HfWSi [Pnma, #62]
functional: isotropic Eliashberg theory in r2SCAN
T_c (iso. Eliashberg, r2SCAN): 0.0 K